Computed values

Within HSE06 on r²SCAN geometries, hexagonal ZnO (P63mc) with I substituting for 6.25% of the O atoms (2.6×10²¹ cm⁻³) (neutral dopants in a periodic supercell, undoped r2SCAN lattice parameters, without SOC) (remark: not checked against measurements; the valence band edge is ill-defined) is found to have a theoretical mean energy of the I p level in the gap (above the valence band edge) of 0.13 eV, a theoretical bottom of the I p level in the gap (above the valence band edge) of 0.06 eV, a theoretical top of the I p level in the gap (above the valence band edge) of 0.32 eV, an occupation of the I p level between the VBM and CBM of 100 % and a share on I of the I p level in the gap of 33 %.